| Crystal | Symmetry | Method | Result |
|---|---|---|---|
| K2ZrO6H6 | R-3, No. 148 | r2SCAN shifted to the HSE06 gap | refractive index at long wavelengths 1.63; electronic permittivity 2.67; refractive index at 589 nm 1.65; birefringence at long wavelengths 0.019; birefringence at 589 nm 0.019; Abbe number 54 |
| PuMn3Na2S6 | C2/m, No. 12 | r2SCAN shifted to the HSE06 gap | refractive index at long wavelengths 3.02; electronic permittivity 9.10; refractive index at 589 nm 2.55; birefringence at long wavelengths 0.248; birefringence at 589 nm 0.898; onset of direct absorption at 1 per μm 1.18 eV |